crystal	space group	system	method	result	measured
MnTe₂	#227	-	DFT (r2SCAN)	density 6.14 g/cm³; energy above competing phases 12 meV/atom; states at Fermi level 0.38 per eV per atom	MnTe2 (Pa-3): density = 6.15 g/cm³ (from lattice constant)
Sr3RuO5	Immm	-	DFT (r2SCAN)	density 5.57 g/cm³; energy above competing phases 47 meV/atom; cohesive energy 5.32 eV/atom; states at Fermi level 0.09 per eV per atom	-
CuO₄Rb₂V	#62	-	DFT (r2SCAN)	density 3.87 g/cm³; energy above competing phases 36 meV/atom; cohesive energy 4.74 eV/atom	-
MgO₅SbSc	#13	spin-restricted	r2SCAN+rVV10	density 4.90 g/cm³; cohesive energy 5.58 eV/atom	-
F₁₆Li₃SnY₃	#81	-	DFT (r2SCAN)	density 4.23 g/cm³; energy above competing phases 42 meV/atom; cohesive energy 5.24 eV/atom	-
Cu₂SnTaTe₅	#11	-	r2SCAN+rVV10	density 7.25 g/cm³; energy above competing phases 55 meV/atom; cohesive energy 3.86 eV/atom; states at Fermi level 0.29 per eV per atom	-
ZnPtS2	P-4m2	-	r2SCAN+rVV10	density 7.15 g/cm³; energy above competing phases 33 meV/atom; cohesive energy 4.20 eV/atom	-
FNa	#194	-	DFT (r2SCAN)	density 2.38 g/cm³; cohesive energy 3.87 eV/atom	FNa (Fm-3m): cohesive energy = 760 kJ/mol, or 3.94 eV per atom (atomization energy of the solid, per formula unit); FNa (phase not stated): density = 2.79 g/cm³ (single crystal, cubic m3m)
PaCmFe₄	#164	-	DFT (r2SCAN)	density 11.83 g/cm³; energy above competing phases 43 meV/atom; cohesive energy 4.77 eV/atom; states at Fermi level 1.04 per eV per atom	-
CGaTi₆	#148	-	DFT (r2SCAN)	density 4.93 g/cm³; energy above competing phases 94 meV/atom; cohesive energy 5.20 eV/atom; states at Fermi level 0.65 per eV per atom	-
AlFO₂Sr	#159	-	DFT (r2SCAN)	density 3.68 g/cm³; energy above competing phases 149 meV/atom; cohesive energy 5.85 eV/atom	-
N₄Si₂Ta	#194	-	DFT (r2SCAN)	density 6.44 g/cm³; energy above competing phases 104 meV/atom; cohesive energy 6.39 eV/atom	-